Q: What does LAK ΔSCF on r2SCAN geometries give for an O atom (of a hydroxyl; neighbours Ga at 2.01 Å (which has 5 O), Ga at 2.12 Å (6 O), In at 2.26 Å (5 O); H at 0.989 Å; 0.99 Å from the defect) at interstitial H (charge +1; as a hydroxyl; nearest metals Ga at 2.4 Å, Ga at 2.5 Å, Ga at 2.6 Å, Ga at 2.6 Å and In at 2.7 Å) in amorphous oxide with a metal composition of In:Ga:Zn = 1:4:1 (remark: a learned potential made the glass; without the cell's charged background, about 0.2 eV higher per unit of positive charge)?
A: The core-level O 1s binding-energy shift (relative to its element's mean in the defect-free film) is 1.62 eV.

Task: estimate the optB88-vdW//r2SCAN+rVV10 result for the reaction Si-H* + Ru(cymene)(chd) → Si-Ru(cymene)(chd·H)* (Ru(cymene)(chd) = (1,3-cyclohexadiene)(p-cymene)ruthenium) on Si(100)-(2×1):H with one H per dimer atom (1.18 nm² cell) (remark: not checked against measurements; the path runs on past a lower product).
Answer: reaction energy (from the separated reactants to the adsorbed products) -0.85 eV

Q: What does PBE0-D3(BJ) give for the gas-phase reaction Pd(iPrCp)2 → Pd(iPrCp) + iPrCp (remark: not checked against measurements; a ground state's spin is unsure)?
A: The bond dissociation enthalpy at 298 K is 248.1 kJ/mol and the reaction entropy at 298 K and 1 bar is 216 J/(mol K).

Task: estimate the ωB97M(2)//ωB97M-V result for the gas-phase reaction Co(Me-amd)2 → CoH(Me-amd) + CH3NC(CH3)NCH2 (Me-amd: N,N'-dimethylacetamidinate) (remark: the same calculation in ωB97M-V missed its lab check on main-group barriers; the saddle lies below the separated products; a ground state's spin is unsure; a bond opens before this saddle, over an unknown barrier).
Answer: activation enthalpy at 298 K (one step) 163.8 kJ/mol

Q: What does LAK give for ScAu$_{2}$In [Fm$\bar{3}$m, cubic] (r2SCAN structure)?
A: The mean Fermi velocity is 8.68 ×10⁵ m/s.

Q: What does B2GP-PLYP-D3(BJ)//ωB97X-D3(BJ) give for the gas-phase dissociative ionization e⁻ + Htfac → CF3C(OH)CHCO + CH3⁺ + 2 e⁻ (parent molecule: trifluoroacetylacetone (enol)) (remark: this method's mean absolute error is over its lab check's limit)?
A: The thermochemical threshold energy at 0 K is 13.54 eV.

Q: What does hybrid DFT (HSE06) give for F$_{O}$ in HfO$_{2}$ [Pca2$_{1}$, orthorhombic] (charge 0, spin 1/2, on the O site with 3 Hf at a mean 2.10 Å, about C1 symmetry, nucleus: F with 3 Hf at 2.19 to 2.28 Å and 1 O at 2.49 Å, part of the defect, 2.19 Å from the atom with the most spin) (remark: this charge is never the stable one; the electron may be partly the host's own; in a test radical the isotropic part was over 25% off the all-electron value)?
A: The isotropic ¹⁹F hyperfine coupling a is -4.29 MHz and the axial ¹⁹F hyperfine coupling b (A∥ = a + 2b) is 3.28 MHz.

Q: What does HSE06-D3(BJ)//r2SCAN+rVV10 give for the reaction SiH2Cl2(g) → SiHCl2* + H* (dissociative adsorption) at the two atoms of one dimer (bare Si and bare Si) on clean Si(001)-(2×1) with one Ga substituted at the closest like top-layer site that is not bonded to the reaction site (2.36 nm² cell) (remark: r2SCAN+rVV10 missed its lab check on barriers)?
A: The activation barrier (from the adsorbed state) is 0.39 eV, the transition-state energy (relative to the separated reactants) is -0.38 eV, the reverse barrier is 2.16 eV and the overall barrier (largest rise from any state to a later one) is 0.39 eV.

Q: What does optB88-vdW//rev-vdW-DF2 give for cyclo[CH(SiCl3)CHCHCHCH] adsorbed on Ru/Si-terminated CsCl-type RuSi(110) (remark: the same calculation in rev-vdW-DF2 missed its lab check)?
A: The adsorption energy (negative if bound) is -1.36 eV and the formation energy (against HCl(g), SiH4(g), CH4(g) and H2(g)) is 1.96 eV.

Q: What does DD-PBE0 on HSE06 geometries give for Al$_{Si}$-F$_{i}$ in low quartz (SiO$_{2}$) (charge +1, spin 1/2, about C1 symmetry, nucleus: Al with 4 O at 1.66 to 1.86 Å, part of the defect, 1.74 Å from the atom with the most spin) (remark: a lower, rearranged state exists; HSE06, which gave the structure, may spread the hole too far; the isotropic part lacks core polarization)?
A: The isotropic ²⁷Al hyperfine coupling a is -45.3 MHz and the axial ²⁷Al hyperfine coupling b (A∥ = a + 2b) is 1.42 MHz.

Q: What does DFT (r2SCAN) give for an O atom (bonded to 3 In and 1 Zn; 3.49 Å from the defect) (the lower in shift of 2 such) at an O vacancy (charge 0; the missing O was bonded to 1 In and 3 Zn; nearest metals Zn at 1.5 Å, Zn at 1.7 Å, Zn at 1.7 Å, Zn at 2.7 Å and In at 3.0 Å) in non-crystalline In-Zn oxide of metal composition In:Zn = 1:1 (remark: not checked against measurements; a learned potential made the glass; it may ionize in a larger cell; includes a lasting rearrangement of the glass; with the core hole its sign may differ)?
A: The initial-state O 1s binding-energy shift (relative to its element's mean in the defect-free film) is -0.28 eV and the initial-state O 1s binding-energy shift (relative to the same atom without the defect) is -0.15 eV.

Q: What does r2SCAN on r2SCAN+rVV10 geometries give for an F atom (in F4Mo; bonded to Mo, and to Mo of the surface) of reacted MoF6 (split into F4Mo (on Mo and O) and 2 × F (on Mo)) on O-covered Mo(110) (0.50 ML, threefold sites, 2×1) (coverage 0.89 per nm²) (remark: other products may be lower)?
A: The Bader charge of F (ground state) is -0.69 e, the Bader charge of F (with the core hole, counting its charge) is -0.04 e and the adsorbate's gain of Bader electrons with the core hole (which overstates the charge transfer) is 0.55.

Q: What does transition-state theory on r2SCAN+rVV10 (no better than guessing on published processes) give for the initial uptake of bis(ethylcyclopentadienyl)ruthenium after the inhibitor butylphosphonic acid (100 Pa; a layer with a one-molecule gap in each cell wherever it stays) on bare Ru(0001) versus AlN(0001), with NH2 on three in four of the top Al atoms and NH3 on the rest (precursor at 10 Pa) (remark: this method missed its lab check on sticking probabilities; first steps on ideal surfaces, not a film's selectivity; this approach missed its lab check on selectivity; uptake on AlN may be too low; uptake on Ru(0001) is rough)?
A: The log10 of the uptake rate on Ru(0001) over that on AlN (150 °C) is 16.9 and the log10 of the uptake rate on Ru(0001) over that on AlN (250 °C) is 13.5.

Task: estimate the r2SCAN+rVV10 result for one CH4 molecule in SiO$_{2}$ glass with six Si atoms per OH group (represented by Si$_{36}$O$_{75}$H$_{6}$) (at one cell's bottleneck, in a ring of 10 Si and 10 O atoms, centred 2.37 Å from the nearest atom of the undisturbed glass, closest contact H to O 2.02 Å, at the transition state) (remark: the glass is a bond-switching model).
Answer: harmonic wavenumber of the guest with the glass held still (13th highest mode) 190 cm-1 and harmonic wavenumber of the guest with the glass held still (14th highest mode) 180 cm-1

Task: estimate the HSE06 on r2SCAN geometries result for an In atom (with a share of the trapped electrons; neighbours O at 2.13, 2.14, 2.18 and 2.22 Å; nearest metal In at 3.24 Å; 1.91 Å from the defect) at an O vacancy (charge 0; the missing O was bonded to 3 In; nearest metals In at 1.9 Å, In at 1.9 Å, In at 2.0 Å, Ga at 3.5 Å and In at 3.8 Å) in amorphous oxide with a metal composition of In:Ga:Zn = 3:1:1 (remark: such values missed their lab check, which had only other elements; a learned potential made the glass).
Answer: quadrupole coupling C_Q of ¹¹⁵In 176 MHz and field-gradient asymmetry η 0.56

Q: What does rev-vdW-DF2 give for the elementary step Zn(C$_{2}$H$_{5}$)(hfac)* → hfac* + Zn(C$_{2}$H$_{5}$)* over Ir(111) (hfac: hexafluoroacetylacetonate) (remark: this method puts whole depositions too far uphill)?
A: The reaction energy (each species adsorbed separately) is 0.24 eV.

Task: estimate the transition-state theory on ωB97M-V//r2SCAN+rVV10 result for the reaction O-H* + Si2Cl6 → O-Si(SiCl3)Cl2* + HCl (first ligand exchange; SiCl3 = trichlorosilyl) on hydroxylated (0001) surface of α-Al$_{2}$O$_{3}$ with a bridging OH density of 15.3 nm⁻² (1.37 nm² cell) (remark: r2SCAN+rVV10 missed its lab check on barriers).
Answer: log10 of the rate of crossing the barrier in s⁻¹ (from the gas at 1 Torr, per free site, 100 °C) -2.4, log10 of the rate of crossing the barrier in s⁻¹ (from the gas at 1 Torr, per free site, 200 °C) -1.9, log10 of the rate of crossing the barrier in s⁻¹ (from the gas at 1 Torr, per free site, 300 °C) -1.5 and log10 of the rate of crossing the barrier in s⁻¹ (from the gas at 1 Torr, per free site, 400 °C) -1.3

Task: estimate the hybrid DFT (HSE06) result for single hydrogen atom at an oxygen vacancy site in amorphous In-Ga-Zn oxide, cation ratio In:Ga:Zn = 2:3:1 (mean over 6 sites with 1 In + 2 Ga around the site, Fermi level at the conduction band minimum, against ½O2 and ½H2) (remark: a learned potential made the glass; not checked against measurements; some of its traps are shallow in r2SCAN, and may ionise in a larger cell).
Answer: formation energy (charge -1) 4.44 eV

Task: estimate the HISS result for O vacancy close to the Si(110)/SiO$_{2}$ interface (0.6 Å into the amorphous SiO2 from interface 2, at a site bonded to 2 Si, Fermi level at the VBM of Si, against O2 molecules) (remark: one site in one model; not converged with the cell's size; not checked against measurements).
Answer: formation energy (charge +2) 7.25 eV

Q: What does HSE06 on r2SCAN geometries give for an H atom (of a hydroxyl; nearest O at 1.025 and 1.43 Å; its O has Ga at 1.81 Å (which has 4 O), In at 2.09 Å (5 O)) at an O vacancy holding two H (charge +2; as one H on metal and a hydroxyl; the missing O was bonded to 1 Ga and 3 Zn; nearest metals Zn at 1.8 Å, Zn at 1.9 Å, Zn at 2.1 Å, Ga at 2.4 Å and In at 3.4 Å) in amorphous oxide with a metal composition of In:Ga:Zn = 1:2:1 (remark: such values missed their lab check, which had only other elements; a learned potential made the glass)?
A: The quadrupole coupling C_Q of ²H is 0.137 MHz and the field-gradient asymmetry η is 0.15.

Task: estimate the r2SCAN-D4//ωB97X-D3(BJ) result for the gas-phase dissociative electron attachment e⁻ + CMe → C + CH3⁻ (remark: not checked against measurements).
Answer: thermochemical threshold energy at 0 K 3.77 eV

Q: What does r2SCAN+rVV10 give for the (31$\bar{4}$0) 180° domain wall in wurtzite MgTe (an IDB* with a kink every 3½ cells, whose step moves those kinks) (remark: this method missed its lab check)?
A: The expansion across the wall is 9 pm.

Task: estimate the LAK on r2SCAN geometries result for ZnO (space group P6_3mc) doped with 5.9×10²⁰ cm⁻³ of Sb replacing 1.39% of the Zn atoms (periodic array of neutral dopants, at the undoped r2SCAN lattice, site symmetry 3m, no spin-orbit coupling) (remark: not checked against measurements; another form is close in energy, and other methods may prefer it).
Answer: mean energy of the Sb p level in the conduction band (above the valence band edge) 3.86 eV, bottom of the Sb p level in the conduction band (above the valence band edge) 3.60 eV, top of the Sb p level in the conduction band (above the valence band edge) 4.48 eV, filling of the Sb p level in the conduction band 0.0 % and share on Sb of the Sb p level in the conduction band 31 %

Q: What does ωB97M-V//ωB97X-D3(BJ) give for the gas-phase dissociation InEt2⁻ → InEt⁻ + C2H5 (remark: not checked against measurements)?
A: The dissociation energy at 0 K is 2.04 eV.